compound, space group, system, theory, remark, result
MgO, -, "Ge_Mg, charge +1, spin 1/2, about Oh symmetry, nucleus: O with 1 Ge at 2.08 Å and 5 Mg at 2.13 to 2.15 Å, 2.08 Å from the atom with the most spin, mean of 6 alike", PBEsol on HSE06 geometries, this charge is never the stable one, isotropic ¹⁷O hyperfine coupling a -83.5 MHz; axial ¹⁷O hyperfine coupling b (A∥ = a + 2b) -13.9 MHz; quadrupole coupling eQVzz/h of ¹⁷O -2.68 MHz; net spin on the atom (in its Voronoi cell) 0.092 electrons
Si–Ge bond cleavage in SiH2(GeH3)-GeH3 (a cluster model of SiGe) by aqueous F⁻ in the presence of NH4⁺, -, "1 M pre-complexed etchant, +3 explicit H2O, associative route", r2SCAN-D4/SMD//B3LYP-D4, this method missed its lab check, "Gibbs energy of the reactant complex relative to the separated reactants (25 °C) 27.6 kJ/mol; Gibbs energy of the first transition state relative to the separated reactants (Si-F forms, 25 °C) 70.3 kJ/mol; Gibbs energy of the first intermediate relative to the separated reactants (adduct, 25 °C) 52.2 kJ/mol; Gibbs energy of the second intermediate relative to the separated reactants (with the bond broken and a new group on the center, 25 °C) 76.1 kJ/mol; Gibbs energy of the third intermediate relative to the separated reactants (with the bond broken and a new group on the center, 25 °C) 81.5 kJ/mol; Gibbs energy of the fourth transition state relative to the separated reactants (H transfer, 25 °C) 83.9 kJ/mol"
Zr interstitial in a-Ru72B28, -, "geometry-optimized from the largest cavities, site average", RPBE on r2SCAN geometries, the same calculation in r2SCAN missed its lab check; a learned potential made the glass; some hops don't start from their lowest state; other atoms move most in some hops; single hops understate the barrier to diffusion, barrier of the easiest single hop 1.91 eV
amorphous Al2O3 bearing 7.2 fluorine atoms per square nanometer, -, "Cl atom (bonded to Al of the surface) of reacted SiHCl3 (split into Cl2HSi (on O) and Cl (on Al)), surface coverage 0.90 nm⁻²", r2SCAN+rVV10, "one small patch, and a learned potential made the glass; the surface is metastable, as it has a lower form; other products may be lower", bond length Cl-Al (to the surface) 2.09 Å; height above the adsorbate-free surface's top heavy atom 1.1 Å
"Zr-doped α-Ga2O3 (space group R-3c), 1.56% Zr on the Ga sublattice, 6.5×10²⁰ cm⁻³", -, "neutral dopants arranged periodically, fixed undoped r2SCAN cell, without spin-orbit interaction", TASK on r2SCAN geometries, the same calculation in HSE06 missed its lab check, calculated change in the band gap on doping (between the host-like band edges) 0.050 eV
"slab model of the orthorhombic Pca21 HfO2 (001) surface (free-standing, 6 cation layers)", -, "polar axis along c, 1×2 cell of 52 Å² with 1 Mg on Hf sites in the middle layers, 1 O vacancy, and 2 each of OH⁻ added on the positive face and H⁺ on the negative face", one-shot HSE06 on r2SCAN+rVV10 orbitals and geometries, not checked against measurements; the doped film is only metastable; includes a lasting rearrangement of the host; includes a rearrangement of a face, solution energy (taking up rock-salt MgO and giving off monoclinic HfO2) 0.266 eV per Mg
AlN (P63mc) at a doping level of 1.3×10²¹ cm⁻³ (2.78% substitution of N by Bi), -, "neutral dopants arranged periodically, fixed undoped r2SCAN cell, without spin-orbit interaction", LAK on r2SCAN geometries, not checked against measurements, shift of the valence band edge on doping (aligned at the host's cores) -0.157 eV; spectral weight kept by the valence band edge 86 %; share of the valence band edge on Bi 1.1 %; shift of the conduction band edge on doping (aligned at the host's cores) -0.159 eV; spectral weight kept by the conduction band edge 82 %; share of the conduction band edge on Bi 0.8 %
transition state for inward diffusion of N at NiSi(010) with mixed Ni/Si termination, -, "b < a < c, N coverage 1.7 nm⁻², between the lowest-energy site at depth ≤ 2.15 Å and that at 2.15–4.3 Å", rev-vdW-DF2, the saddle leads to a state with a displaced host atom, height of N above the clean surface's top atoms -2.21 Å; distance from N to the nearest Si 1.75 Å; distance from N to the nearest Ni 1.92 Å; Bader charge of N -1.90 e
amorphous Si3N4 with 4.3 NH2 and 4.3 NH per nm², -, "C atom (in a molecule with no bond to the surface; bonded to 3 H and N; one of 2 alike) of intact adsorbed SiMe3(NMe2), coverage 0.86 per nm²", PBEsol ΔSCF on r2SCAN+rVV10 geometries, "not checked against measurements; one small patch, and a learned potential made the glass; the surface is metastable, as it has a lower form", core-level C 1s binding-energy shift (relative to C bonded to 3 H and N in gaseous SiMe3(NMe2)) -1.01 eV
IrAl, Pm-3m, "Hf migration by the vacancy mechanism, on Al's site, paired with a vacancy of Al", r²SCAN, -, Bader charge of Hf (in the lowest state) 1.82 e; magnetic moment of Hf (in the lowest state) 0 μB; relaxation volume (in the lowest state) 1.6 Å³; shortest Hf-Ir distance (in the lowest state) 2.64 Å; shortest Hf-Al distance (in the lowest state) 3.01 Å
Ni3Si, "Pm-3m, no. 221", "Y_Si, chemical-potential range limited by precipitation of the pure elements or by vacancies forming spontaneously, without other compounds as competing phases", RPBE on r2SCAN geometries, not checked against measurements, "solution energy (Ni-rich, Y from bulk Y) 0.17 eV; solution energy (Si-rich, Y from bulk Y) 1.87 eV"
an extra Mo atom in amorphous TeO2, -, mean over cells' lowest sites, PBEsol on r2SCAN geometries, "not checked against measurements; a learned potential made the glass; a charge between them is left out, as it didn't stay on the guest", transition level above valence band (+4/0) 1.16 eV
"GeH4 adsorbed on hydroxylated wurtzite ZnO(10-10), with 3.0 terminal OH, 3.0 bridging OH and 3.0 H2O per nm²", -, "coverage 0.75 per nm², intact", r2SCAN+rVV10, not checked against measurements, adsorption energy (negative if bound) -0.32 eV
amorphous InGaZnO_x (In/Ga/Zn molar ratio 1/3/2), -, "In atom (bonded to 6 O; 3.99 Å from the defect) at interstitial H (charge -1; as H on metal; nearest metals Zn at 1.7 Å, Zn at 1.7 Å, Ga at 2.6 Å, Ga at 3.0 Å and Zn at 3.6 Å)", HSE06 on r2SCAN geometries, "such values missed their lab check, which had only other elements; a learned potential made the glass; usually not the lowest form at this charge; the sign means little, as η is near 1", quadrupole coupling C_Q of ¹¹⁵In -73 MHz
amorphous InGaZnO_x (In/Ga/Zn molar ratio 1/4/1), -, "Zn atom (neighbours O at 1.93, 1.98 and 2.00 Å; H at 1.70 Å; nearest metal Ga at 2.98 Å; 1.7 Å from the defect) at an O vacancy holding one H (charge -1; as H on metal; the missing O was bonded to 2 Ga and 1 Zn; nearest metals Ga at 1.3 Å, Ga at 1.7 Å, Zn at 2.1 Å, Ga at 3.0 Å and Ga at 3.5 Å)", HSE06 on r2SCAN geometries, "such values missed their lab check; a learned potential made the glass; metals trap two of the electrons, and in HSE06 such forms are almost never as stable as charge +1", quadrupole coupling C_Q of ⁶⁷Zn -14.3 MHz; field-gradient asymmetry η 0.67
gaseous WOCl, -, name: chlorooxotungsten, G0W0@ωB97X-D3(BJ)//ωB97X-D3(BJ), not checked against measurements, "binding energy of occupied level 1 (counted from the highest, with levels of like energy grouped) 9.1 eV; binding energy of occupied level 2 (counted from the highest, with levels of like energy grouped) 9.5 eV; binding energy of occupied level 3 (counted from the highest, with levels of like energy grouped) 9.8 eV; binding energy of occupied level 4 (counted from the highest, with levels of like energy grouped) 12.2 eV; binding energy of occupied level 5 (counted from the highest, with levels of like energy grouped) 12.3 eV; binding energy of occupied level 6 (counted from the highest, with levels of like energy grouped) 12.4 eV"
a single Sn adatom at an A step (with a square microfacet) of Ir(111), -, -, transition-state theory on RPBE with r2SCAN+rVV10's prefactor, "the same calculation in r2SCAN+rVV10 missed its lab check on barriers; only a scale, as the barrier is under 3 kT", rate per path of hopping on the terrace (250 °C) 8.7e+10 s⁻¹; rate per path of hopping on the terrace (400 °C) 1.6e+11 s⁻¹
gas-phase abstraction Ir(cod)Cp + CH3 → Ir(cyclo[CH2CH2CHCHCH2CHCHCH])Cp + CH4, -, "cod: 1,5-cyclooctadiene", transition-state theory with Eckart tunneling on ωB97M-V//ωB97X-D3(BJ), not checked against measurements, "log10 of the reaction probability per collision (100 °C, high-pressure limit) -8.8; log10 of the reaction probability per collision (200 °C, high-pressure limit) -8.0; log10 of the reaction probability per collision (300 °C, high-pressure limit) -7.4; log10 of the reaction probability per collision (400 °C, high-pressure limit) -6.9"
cleavage of the Ge–Ge bond in Ge(GeH3)(OH)2-GeH3 (Ge cluster model) by F⁻ in aqueous solution, -, "6 additional explicit water molecules, 1 M etchant, associative mechanism", PBE0-D3(BJ)/SMD//B3LYP-D4, this method missed its lab check; the change with temperature is unreliable; ωB97M-V's barriers for Ge and SiGe are far above those from measured etch rates, "log10 of the Eyring rate per bond in s⁻¹ (80 °C, 1 mol/L of etchant) -4.1"
zinc-blende GaAs, F-43m, "Ga on As's site, net spin 1 μB at charge -1 and 0 μB at charge -2", r2SCAN + one-dimensional multiphonon theory with HSE06 coupling, "from an extrapolated curve; other routes probably dominate; such values missed their lab check badly, and real capture can be far faster", direct multiphonon capture cross-section at 300 K (hole capture at charge -2) 5e-18 cm²
Rh(acac)3* on Rh(111) with 15.9 Zn* per nm², -, "1.57 nm² cell, acac: acetylacetonate", rev-vdW-DF2, -, longest C-C bond length within the adsorbate 1.51 Å; longest Rh-O bond length within the adsorbate 2.01 Å; C-O bond length within the adsorbate 1.28 Å
Q³ α-cristobalite SiO2(101) surface (4.9 SiOH nm⁻²), -, "band of the antisymmetric C-H stretch of CH3 bonded to Si (6 modes per cell) at the reacting site before the step O-SiMe3* + AlCl3 → O-AlCl2* + SiMe3Cl (earlier: SiMe3(NMe2) binds at O-H and loses NMe2 as HNMe2), 1.6 nm² supercell", PBEsol, such values missed their lab check in r2SCAN+rVV10, harmonic wavenumber (intensity-weighted mean) 3036 cm-1
MgZnSe2, P-4m2, "Ca on Mg's site, an ordered alloy", r2SCAN+rVV10 with HSE06 band edges, -, only stable charge 0.00 e
one P atom on free-standing monolayer 1H-MoS2 with O in place of one S of the upper face, -, where it lands from above, rev-vdW-DF2 on r2SCAN+rVV10 geometries, bonds of the sheet break open, net spin moment 1 μB
the aqueous oxidation of the Si-H bond of SiH3-H by peracetic acid with HF, -, "3 further explicit waters, etchant at 1 mol/L, its parts already together, one-step oxidation", ωB97M-V/SMD//B3LYP-D4, this method missed its lab check, "Gibbs energy of the reactant complex relative to the separated reactants (25 °C) 22.7 kJ/mol; Gibbs energy of the transition state relative to the separated reactants (Si-O forms, H-O forms, Si-H breaks, O-O breaks and 4 H transfers, 25 °C) 139.7 kJ/mol; Gibbs energy of the product complex relative to the separated reactants (25 °C) -401.7 kJ/mol"
gas-phase abstraction Al(CH3CH(CH3)O)(CH3)2 + H → Al(CH3CH(CH3)O)(CH2)(CH3) + H2, -, -, CCSD(T)//ωB97X-D3(BJ), the same calculation in ωB97M-V missed its lab check on activation energies, "activation enthalpy at 298 K (from separated reactants, doublet path) 30.4 kJ/mol"
C diffusion along the coincidence interface of Mo(110) with Si-terminated 3C-SiC(111), -, "6:5 surface unit cells, twist angle 19.5°, in-plane strain in SiC of 2.3% and 0.2%", RPBE, the same calculation in r2SCAN missed its lab check; an idealized interface, migration barrier of the interstitial C (along [-111]) 1.16 eV; migration barrier of the interstitial C (along [1-12]) 1.68 eV
Pd2Al3, P-3m1, "free-standing 3.1 nm thick (0001) film, 30 atomic layers, both faces Al-terminated and cut 1.02 Å above the next Pd layer, 300 K, current along [11-20]", RPBE on rescaled r2SCAN geometries, not checked against measurements, ballistic conductance per width 21.8 G₀/nm; ballistic conductance per cross-sectional area 0.539 ×10¹⁵ S/m²; ratio to the bulk's ballistic conductance per area 0.988; ratio to the bulk's conductivity (at the same constant relaxation time) 0.893
α-NbO2, I41/a, "P on O's site, on the 16f site with 3 Nb neighbours at a mean 2.04 Å, in the growth that favours it most, with chemical potentials relative to the elements of -0.87 eV for P and -3.52 eV for O", r2SCAN with HSE06 band edges, not checked against measurements, formation energy with Fermi level at valence band top (charge 0) 3.69 eV
"NF3 adsorbed on a free monolayer of MoS2, with one top S in 16 missing", -, "coverage 0.72 per nm², intact", r2SCAN+rVV10, "at best metastable, as a reacted form is lower in r2SCAN+rVV10", shortest nonbonded distance from adsorbate F to surface S 3.32 Å; largest change in F-N bond length on adsorption 0.002 Å
InAl7N8, "Cm, no. 8", "Re_In, ordered alloy, Re and In chemical potentials of -0.07 and 0 eV, respectively, referenced to the pure elements", r2SCAN with HSE06 band edges, an unsure finite-size correction; not checked against measurements, formation energy with Fermi level at valence band top (charge +4) -3.15 eV; formation energy with Fermi level at valence band top (charge +3) -2.94 eV
Ga-Zn-O in the amorphous phase (Ga:Zn at. ratio 2:1), -, "O atom (bonded to 2 Ga and 1 Zn; to 2 Ga without the defect; 3.97 Å from the defect) at interstitial H (charge +1; as a hydroxyl; nearest metals Ga at 2.3 Å, Zn at 2.6 Å, Zn at 2.6 Å, Ga at 3.1 Å and Zn at 3.1 Å)", r²SCAN, such values missed their lab check; a learned potential made the glass, quadrupole coupling C_Q of ¹⁷O 5.30 MHz; field-gradient asymmetry η 0.67